First-principles data

amorphous indium gallium zinc oxide with an atomic ratio of In:Ga:Zn = 3:1:2, O atom (bonded to 3 In; 3.13 Å from the defect) at an O vacancy holding two H (charge 0; as two H on metals; the missing O was bonded to 2 In, 1 Ga and 1 Zn; nearest metals In at 2.1 Å, In at 2.1 Å, Ga at 2.3 Å, Zn at 2.8 Å and Ga at 3.3 Å) by HSE06 on r2SCAN geometries (remark: such values missed their lab check; a learned potential made the glass; includes a lasting rearrangement of the glass) -> electric quadrupole coupling constant C_Q of the O-17 nucleus 4.29 MHz
CF₄(ads) → CF₃(ads) + F(ads) on the Mo(110) surface by harmonic transition-state theory on optB88-vdW//rev-vdW-DF2 (remark: the same calculation in rev-vdW-DF2 missed its lab check on barriers) -> 200 °C forward rate constant, log10(k/s⁻¹) 2.6, 300 °C forward rate constant, log10(k/s⁻¹) 4.4, 400 °C forward rate constant, log10(k/s⁻¹) 5.7, 300 °C reverse rate constant per site at unit coverages, log10(k/s⁻¹) -12.1, log10 of the reactive uptake coefficient per gas-surface collision at T = 300 °C -8.7
pristine GaN(101̄0), etch step CHF3(g) → CF2 (near the surface, with no covalent bond to it) + F (on 1 Ga) + H (on 1 N) (CHF3 breaking its C-F bond), in-plane cell area of 0.99 nm² by transition-state theory on HSE06-D3(BJ)//r2SCAN+rVV10 (remark: not checked against measurements) -> log10 of the reaction rate per free site in s⁻¹ from the gas phase at 1 Torr and 25 °C -0.4, log10 of the reaction rate per free site in s⁻¹ from the gas phase at 1 Torr and 250 °C 0.7, log10 of the reaction rate per free site in s⁻¹ from the gas phase at 1 Torr and 600 °C 1.6, common logarithm of the rate coefficient in s⁻¹ for crossing the barrier from the adsorbed state at 25 °C 3.0, common logarithm of the rate coefficient in s⁻¹ for crossing the barrier from the adsorbed state at 250 °C 7.2, common logarithm of the rate coefficient in s⁻¹ for crossing the barrier from the adsorbed state at 600 °C 9.6
a shorted capacitor of tetragonal (P4mm) KNbO3 (001) between SrO-ended SrIrO3(001) electrodes, 17 cation planes thick, ending in NbO2, cubic perovskite SrIrO3 strained to fit the film, abrupt single-domain model by RPBE on r2SCAN+rVV10 geometries (remark: not checked against measurements; sensitive to the k-mesh; carriers spilled into the film in r2SCAN+rVV10, so barriers and fields reflect a pinned band edge, not the interface) -> E_z in the film (+z along the out-of-plane polarization) -1.5 MV/cm
amorphous SrTiO3, reaction Sr-O + H2O → Sr-OH + H-O of one molecule with one Sr-O bond, at one 2.59 Å bond picked as typical, with the attacked Sr bonded to 7 O, and the leaving O to 1 Ti and 3 Sr at angles of 106°, 110° and 118° to the bond by r2SCAN+rVV10 (remark: not checked against measurements; a learned potential made the glass; other bonds change too; the search is unsure in glasses with a metal) -> pre-reaction complex (PRC) formation energy from the free gas molecule and the empty glass host -0.27 eV
O₂ on Ru(101̄1) by detailed balance with unit sticking on r2SCAN+rVV10//rev-vdW-DF2 (remark: the same calculation in rev-vdW-DF2 missed its lab check on binding energies; some starts fell apart, so it may be short-lived) -> log10(k_d/s⁻¹) for desorption at 200 °C -8.6, log10(k_d/s⁻¹) for desorption at 300 °C -4.3, log10(k_d/s⁻¹) for desorption at 400 °C -1.3
neutral V atom interacting with a neutral Pt atom in vacuum, lowest potential curve found, separated-atom asymptote set to zero by scalar-relativistic LDA (remark: not checked against measurements) -> interaction energy at a separation of 0.7 Å 701.1 eV, interaction energy at a separation of 0.8 Å 399.1 eV, interaction energy at a separation of 0.9 Å 233.7 eV
an isolated pair of neutral He and Rh atoms, lowest electronic state found, head-on collision, by centre-of-mass energy by scalar-relativistic ωB97M-V (remark: not checked against measurements) -> distance of closest approach at 1000 eV 0.270 angstrom, distance of closest approach at 3000 eV 0.1519 angstrom
β-Si₃N₄(0001) with 6.0 × 10¹⁴ cm⁻² OH and 6.0 × 10¹⁴ cm⁻² NH, reaction O-H* + MoOF4 → O-MoOF3* + HF, supercell area of 1.50 nm² by optB88-vdW//r2SCAN+rVV10 (remark: r2SCAN+rVV10 missed its lab check on barriers; from a constrained structure, not a true saddle; the slab has a lower form) -> apparent activation energy relative to the separated reactants -0.03 eV
Si(100)-2×1:H, with a single H on every dimer atom, inhibitor layer of aniline (bound by aniline → C6H6N* + H*, opening a bond of the surface), supercell area of 1.18 nm² by HSE06-D3(BJ)//r2SCAN+rVV10 (remark: r2SCAN+rVV10 missed its lab check on layers' densities and losses; this layer may not form) -> maximum coverage before sites run out or added molecules gain over 0.5 eV less than the first 3.4 molecules per nm²
gas-phase dissociative electron attachment e⁻ + Si(CH2SiMe3)F3 → Si(CH2SiMe3)F2 + F⁻ by ωB97M-V//ωB97X-D3(BJ) (remark: not checked against measurements) -> thermodynamic threshold energy at 0 K 3.73 eV
bixbyite In2O3 (space group Ia-3), Sb on In's site, S6-symmetric In site, charge +2, no free-carrier scattering, 1e20 defects/cm³ by HSE06 (partly with r2SCAN force constants) + T-matrix and Boltzmann transport (remark: the same calculation in r2SCAN missed its lab check on dopants that give free carriers; the defect's scattering is probably a little low) -> average inverse relaxation time for phonon-defect scattering at 0.5 THz (force-constant change ΔK only) 0.0061 ns⁻¹, average inverse relaxation time for phonon-defect scattering at 1 THz (force-constant change ΔK only) 0.10 ns⁻¹, average inverse relaxation time for phonon-defect scattering at 1.5 THz (force-constant change ΔK only) 0.54 ns⁻¹, average inverse relaxation time for phonon-defect scattering at 2 THz (force-constant change ΔK only) 1.9 ns⁻¹, average inverse relaxation time for phonon-defect scattering at 3 THz (force-constant change ΔK only) 19 ns⁻¹, average inverse relaxation time for phonon-defect scattering at 4 THz (force-constant change ΔK only) 53 ns⁻¹
bcc tantalum, migration of the B interstitial, path: the lowest for long-range travel by r2SCAN meta-GGA (remark: the same calculation in PBEsol missed its lab check) -> lowest eigenvalue of the saddle-point elastic dipole tensor relative to the orientation-averaged ground state (positive for lattice expansion) -8.0 eV, ΔP_2 (ΔP_1 ≤ ΔP_2 ≤ ΔP_3), principal values of the saddle-point elastic dipole minus the orientation-averaged ground-state dipole, positive = expansive 4.0 eV, largest eigenvalue of ΔP_ij = P_ij(saddle) − ⟨P_ij(ground state)⟩ averaged over orientations (positive for lattice expansion) 4.0 eV
clean Cu(111), reaction [C2H5O]* + Hf(NEtMe)4 → NEtMe* + [C2H5O]Hf(NEtMe)3 (Hf(NEtMe)4 = tetrakis(ethylmethylamido)hafnium) at a full inhibitor layer of ethanol (bound by EtOH → C2H5O* + ½ H2; 4.7 per nm²), supercell area of 1.48 nm² by optB88-vdW//r2SCAN+rVV10 (remark: not checked against measurements; a surface atom is drawn up, over an unknown barrier) -> reaction energy to the adsorbed products, relative to the separated reactants -0.25 eV, reaction energy including product desorption, relative to the separated reactants 0.64 eV
amorphous HfO2 with 6.7 OH per nm², reaction O-H* + AsH3 → O-AsH2* + H2, 1.19 nm² cell by r2SCAN+rVV10 (remark: this method missed its lab check on barriers; a lower path may exist; one patch of a glass that a learned potential made) -> activation barrier relative to the adsorbed state 2.37 eV, apparent activation energy relative to the separated reactants 1.84 eV
gas-phase reaction HfCl4 + Si(OOH)(OSiH3)3 → Hf(OOSi(OSiH3)3)Cl3 + HCl, second reactant: a molecular model of a hydroperoxide; surface modeled: silica by transition-state theory with Eckart tunneling on PBE0-D3(BJ)//ωB97X-D3(BJ) (remark: not checked against measurements; another of the model's groups binds in the highest saddle, which may lie too low; overstated, as the saddle lies below the reactants) -> log₁₀ of the rate coefficient in cm³ molecule⁻¹ s⁻¹ at 100 °C in the high-pressure limit -13.0, log₁₀ of the rate coefficient in cm³ molecule⁻¹ s⁻¹ at 200 °C in the high-pressure limit -13.7, log₁₀ of the rate coefficient in cm³ molecule⁻¹ s⁻¹ at 300 °C in the high-pressure limit -14.2, log₁₀ of the rate coefficient in cm³ molecule⁻¹ s⁻¹ at 400 °C in the high-pressure limit -14.4
P21/c ZrO₂ with 6.25% of the cations replaced by La, charge-balanced by O vacancies at 1.56% site concentration, σ = 0, single SQS configuration, Zr₃₀La₂O₆₃ by DFT-LDA (remark: not checked against measurements) -> calculated band gap (counting any defect levels) 3.46 eV
SiO₂/4H-SiC (polar faces, model 2), mean line of the regular Si atoms inside the amorphous SiO2 in a stack by r2SCAN ΔSCF on HSE06 geometries (remark: one small model of the interface; includes this model's interface dipole) -> Si 2p binding energy relative to the 4H-SiC valence band maximum, calibrated to one measured line 102.28 eV
clean RuAl(110) surface, surface Ru atom (bonded to 6 Al and 4 Ru, and to O and C of the adsorbate; 0.1 Å above the adsorbate-free surface's top heavy atom; one of 3 alike) beside intact adsorbed tricarbonyl(1,3-cyclohexadiene)ruthenium, surface coverage 1.00 nm⁻² by PBEsol ΔSCF on r2SCAN+rVV10 geometries (remark: its lab check passed, but had no case like this; its calibration, in a metal, may not carry over) -> ruthenium 3d5/2 electron binding energy below the Fermi level after calibration against a single experimental peak 278.95 eV
4H-SiC(0001), with one H on each top Si atom, after adsorbing 2.0 H per nm², cell area 0.98 nm² by r2SCAN+rVV10 (remark: a rebuilt layer, which a real surface needn't reach; from a provisional projection; on the hexagonally stacked one of this polytype's two terraces) -> ⟨ICOHP⟩ of intact Si–C back bonds, before modification, surface Si sites taking up 1 added H -7.13 eV, final-state average ICOHP of the unbroken back bonds to C of surface Si atoms having 1 added H neighbours -7.27 eV
the gas-phase reaction SnCl3(NHiPr) → SnCl3(NH2) + propene by transition-state theory on r2SCAN-D4//PBE0-D3(BJ) (remark: not checked against measurements) -> log10 of the HPL rate constant k∞ in s⁻¹ at 200 °C -13.2, log10 of the HPL rate constant k∞ in s⁻¹ at 300 °C -8.5, log10 of the HPL rate constant k∞ in s⁻¹ at 400 °C -5.2
gas-phase dissociative electron attachment e⁻ + BCl2(OEt) → BCl2 + OEt⁻ by PBE0-D3(BJ)//ωB97X-D3(BJ) (remark: not checked against measurements) -> thermodynamic threshold energy at 0 K 4.10 eV
Fe substitutional at the Pt site of freestanding single-layer 1T-PtSe₂ by HSE06 hybrid DFT (remark: such sites, shapes and spins missed their lab check) -> minimum Fe–Se distance for defect charge -1 2.59 angstrom, net atomic charge of Fe from Bader analysis, charge state -1 1.23 e
tetragonal BaTiO₃(001) thin film (space group P4mm) with platinum (001) top and bottom electrodes shorted together, 21 cation planes thick, ending in BaO, fcc Pt strained to fit the film, abrupt single-domain model by r2SCAN+rVV10 (remark: this method missed its lab check; includes any change in the interface's bonding) -> change in electron Schottky barrier height on polarization reversal (P away from minus toward the electrode) -0.46 eV, ferroelectric modulation of the electron barrier height after scaling to a thick film (polarisation away from minus towards the electrode) -0.41 eV, effective electrode screening length (λ_eff) -0.053 angstrom